With DFT-r2SCAN, we obtain for orthorhombic LuCoIr<sub>2</sub>B<sub>2</sub> (Cmmm) an EFG V<sub>zz</sub> (Ir) of 21.3 ×10²¹ V/m², an EFG asymmetry (Ir) of 0.51, a magnitude of the Ir quadrupole coupling constant of 420 MHz and a highest nuclear quadrupole resonance frequency of iridium of 219 MHz.